Computed values

Hf2GeSiO8 in I-4, N substituting for O (next to 1 Ge), 12.5% N / HSE06@PBE (remark: doubtful) / computed largest energy gap near the Fermi level 2.818 eV
ScSnSbTe4 in F222 / PET-OMat-S (machine-learned potential) / volume per atom 32.8 Å³/atom
YPtBi in F-43m, neutral Y vacancy, 24-atom cell, from the pure elements / PBE (remark: doubtful) / defect formation enthalpy ΔHf 3.83 eV
trigonal Ge4Si3C in #156, manganese incorporated on the silicon sublattice (site 1 of 3), 8.33% Mn doping / LDA / near-Fermi-level density of states (DOS, window half-width ≈ 0.4 eV) 0.173 states/eV per atom / spin polarization near the Fermi level 10.36 % / total spin magnetic moment of the cell 3.416 μB / maximum site-projected spin moment 2.943 μB